DFT results

the gas-phase reaction HfF(NMe2)3 → HfF(NMe2)2 + NMe2 was studied in a collision-limit estimate on ωB97M-V//PBE0-D3(BJ) (remark: not checked against measurements), where its log10 k$_∞$ (s⁻¹), upper bound, 200 °C equals -23.3, its log10 k$_∞$ (s⁻¹), upper bound, 300 °C equals -15.8 and its log10 k$_∞$ (s⁻¹), upper bound, 400 °C equals -10.5.

Within a collision-limit estimate on ωB97M-V//PBE0-D3(BJ), the gas-phase reaction InHF2 → InHF + F (remark: not checked against measurements) is found to have a log10 k$_∞$ (s⁻¹), upper bound, 200 °C of -34.5, a log10 k$_∞$ (s⁻¹), upper bound, 300 °C of -25.5 and a log10 k$_∞$ (s⁻¹), upper bound, 400 °C of -19.2.

the gas-phase reaction Mo(iPr)Cl5 → MoCl5 + iPr was studied in a collision-limit estimate on ωB97M(2)//PBE0-D3(BJ) (remark: not checked against measurements), where its log10 k$_∞$ (s⁻¹), upper bound, 200 °C equals 11.4 and its log10 k$_∞$ (s⁻¹), upper bound, 300 °C equals 12.9.

Within a collision-limit estimate on CCSD(T)//PBE0-D3(BJ), the gas-phase reaction [Ga(vinyl)Cl2]2 → 2 Ga(vinyl)Cl2 (remark: not checked against measurements) is found to have a log10 k$_∞$ (s⁻¹), upper bound, 200 °C of 9.1, a log10 k$_∞$ (s⁻¹), upper bound, 300 °C of 10.9 and a log10 k$_∞$ (s⁻¹), upper bound, 400 °C of 12.2.

the gas-phase reaction SiMe3(acac) → SiMe3 + acac (acac: acetylacetonato) was studied in a collision-limit estimate on ωB97M-V//PBE0-D3(BJ) (remark: not checked against measurements), where its log10 k$_∞$ (s⁻¹), upper bound, 200 °C equals -25.8, its log10 k$_∞$ (s⁻¹), upper bound, 300 °C equals -17.8 and its log10 k$_∞$ (s⁻¹), upper bound, 400 °C equals -12.2.

Within a collision-limit estimate on PBE0-D3(BJ), the gas-phase reaction Zr(iPr)(NMe2)3 → Zr(NMe2)3 + iPr (remark: not checked against measurements) is found to have a log10 k$_∞$ (s⁻¹), upper bound, 200 °C of -8.2, a log10 k$_∞$ (s⁻¹), upper bound, 300 °C of -3.4 and a log10 k$_∞$ (s⁻¹), upper bound, 400 °C of 0.0.

Within a collision-limit estimate on PBE0-D3(BJ), the gas-phase reaction SiMe(NH2)3 → SiMe(NH2)2 + NH2 (remark: not checked against measurements) is found to have a log10 k$_∞$ (s⁻¹), upper bound, 200 °C of -29.9, a log10 k$_∞$ (s⁻¹), upper bound, 300 °C of -21.3 and a log10 k$_∞$ (s⁻¹), upper bound, 400 °C of -15.3.

Within a collision-limit estimate on ωB97M(2)//PBE0-D3(BJ), the gas-phase reaction SiH2(thf) → SiH2 + THF (thf: tetrahydrofuran) (remark: not checked against measurements) is found to have a log10 k$_∞$ (s⁻¹), upper bound, 200 °C of 7.1, a log10 k$_∞$ (s⁻¹), upper bound, 300 °C of 8.9 and a log10 k$_∞$ (s⁻¹), upper bound, 400 °C of 10.1.

the gas-phase reaction Mg(iPr)2 → Mg(iPr) + iPr was studied in a collision-limit estimate on ωB97M(2)//PBE0-D3(BJ) (remark: not checked against measurements), where its log10 k$_∞$ (s⁻¹), upper bound, 200 °C equals -3.7, its log10 k$_∞$ (s⁻¹), upper bound, 300 °C equals 0.3 and its log10 k$_∞$ (s⁻¹), upper bound, 400 °C equals 3.1.

Within a collision-limit estimate on ωB97M-V//PBE0-D3(BJ), the gas-phase reaction AuCl(OH2) → AuCl + H2O (remark: not checked against measurements) is found to have a log10 k$_∞$ (s⁻¹), upper bound, 200 °C of 4.9, a log10 k$_∞$ (s⁻¹), upper bound, 300 °C of 6.9 and a log10 k$_∞$ (s⁻¹), upper bound, 400 °C of 8.3.

the gas-phase reaction Fe(C2Me2)(CO)4 → Fe(C2Me2)(CO)3 + CO (C2Me2: 2-butyne) was studied in a collision-limit estimate on PBE0-D3(BJ) (remark: not checked against measurements), where its log10 k$_∞$ (s⁻¹), upper bound, 200 °C equals 9.9, its log10 k$_∞$ (s⁻¹), upper bound, 300 °C equals 11.3 and its log10 k$_∞$ (s⁻¹), upper bound, 400 °C equals 12.3.

the gas-phase reaction Rh(hfac)(CO)2 → Rh(hfac)(CO) + CO (hfac: hexafluoroacetylacetonato) was studied in a collision-limit estimate on ωB97M-V//PBE0-D3(BJ) (remark: not checked against measurements), where its log10 k$_∞$ (s⁻¹), upper bound, 200 °C equals -3.6, its log10 k$_∞$ (s⁻¹), upper bound, 300 °C equals 0.2 and its log10 k$_∞$ (s⁻¹), upper bound, 400 °C equals 2.9.

Within a collision-limit estimate on CCSD(T)//PBE0-D3(BJ), the gas-phase reaction CH2F2 → CH2F + F (remark: not checked against measurements) is found to have a log10 k$_∞$ (s⁻¹), upper bound, 200 °C of -37.0, a log10 k$_∞$ (s⁻¹), upper bound, 300 °C of -27.5 and a log10 k$_∞$ (s⁻¹), upper bound, 400 °C of -20.7.

the gas-phase reaction [ScMe3]2 → 2 ScMe3 was studied in a collision-limit estimate on r²SCAN-D4//PBE0-D3(BJ) (remark: not checked against measurements), where its log10 k$_∞$ (s⁻¹), upper bound, 200 °C equals -3.3, its log10 k$_∞$ (s⁻¹), upper bound, 300 °C equals 0.8 and its log10 k$_∞$ (s⁻¹), upper bound, 400 °C equals 3.7.

the gas-phase reaction SnF3(OH) → SnF3 + OH was studied in a collision-limit estimate on CCSD(T)//PBE0-D3(BJ) (remark: not checked against measurements), where its log10 k$_∞$ (s⁻¹), upper bound, 200 °C equals -23.0, its log10 k$_∞$ (s⁻¹), upper bound, 300 °C equals -15.9 and its log10 k$_∞$ (s⁻¹), upper bound, 400 °C equals -11.0.

the gas-phase reaction GaCl2(acac) → GaCl2 + acac (acac: acetylacetonato) was studied in a collision-limit estimate on PBE0-D3(BJ) (remark: not checked against measurements), where its log10 k$_∞$ (s⁻¹), upper bound, 200 °C equals -25.6, its log10 k$_∞$ (s⁻¹), upper bound, 300 °C equals -17.4 and its log10 k$_∞$ (s⁻¹), upper bound, 400 °C equals -11.7.